Computed values

HSE06 run on lanthanum zinc silicide (LaZn₃Si) (space group #107), (1 0 0) surface, d_slab = 6.2 Å finished: density of states within about 0.2 eV of the Fermi level = 0.366 states/eV per atom
LDA run on KNi₂Sb₂P₂ (space group #71), (1 0 0) surface, d_slab = 9.4 Å finished: density of states within about 0.2 eV of the Fermi level = 0.486 states/eV per atom
r2SCAN run on intermetallic MgPdGa (space group #107), (1 0 0) surface, d_slab = 6.5 Å (remark: doubtful) finished: density of states within about 0.2 eV of the Fermi level = 0.346 states/eV per atom
PBEsol run on intermetallic SrAu₂ZnGa (space group #119), (1 0 0) surface, d_slab = 10.7 Å finished: density of states within about 0.2 eV of the Fermi level = 0.545 states/eV per atom